Simulation summary

Calculations on Cu₄Sr₂Ge₃Sb in P4̄m2, No. 115 with DFT (r2SCAN) yield an E_form of -0.4 eV/atom.
Calculations on filled skutterudite Co₄YbP₁₂ with DFT (r2SCAN) yield an E_form of -0.6 eV/atom.